alpha-quartz silicon(IV) oxide, (P_Si–F_O) defect complex, charge +1, spin 1/2, about C1 symmetry, nucleus: O with 1 P at 1.54 Å and 1 Si at 1.69 Å, 1.54 Å from the atom with the most spin
functional: HSE06 hybrid DFT
remark: this charge is never the stable one
¹⁷O hyperfine coupling (Axx + Ayy + Azz)/3: -43.4 MHz
anisotropic ¹⁷O hyperfine coupling constant b (A∥ = a + 2b): -20.0 MHz
¹⁷O quadrupole coupling constant: -6.80 MHz
η_EFG: 0.38
integrated spin magnetization in the atom's Voronoi volume: 0.107 electrons
Ns↑ − Ns↓ in the atom's PAW sphere: 0.005 electrons

monoclinic hafnium(IV) oxide, Ti_Hf, charge +1, spin 1/2, about C1 symmetry, nucleus: O with 1 Ti at 2.07 Å and 2 Hf at 2.23 to 2.27 Å, with the most spin
functional: r2SCAN on HSE06 geometries
remark: in a test radical the isotropic part was over 25% off the all-electron value
¹⁷O hyperfine coupling (Axx + Ayy + Azz)/3: -84.4 MHz
anisotropic ¹⁷O hyperfine coupling constant b (A∥ = a + 2b): -104 MHz